Computed values

r2SCAN ΔSCF on r2SCAN+rVV10 geometries predicts that a surface Si atom (bonded to 3 Si, and to B of the adsorbate; level with the adsorbate-free surface's top heavy atom) beside the adsorbed product of the step Si-H* + B2H6 → Si-B2H5* + H2 on H-terminated Si(100)-(2×1) (one H per dimer atom) (at a coverage of 0.85/nm²) (remark: its lab check passed, but had no case like this; the product may have lower forms) has a core-level Si 2p3/2 binding energy (from the vacuum level of the adsorbate-free surface, calibrated to one measured line) of 103.87 eV, a core-level Si 2p3/2 binding-energy shift (relative to the substrate's own line) of 0.02 eV, an initial-state part of the Si 2p3/2 shift (relative to the substrate's own line) of -0.19 eV and a final-state (screening) part of the Si 2p3/2 shift (relative to the substrate's own line) of 0.21 eV.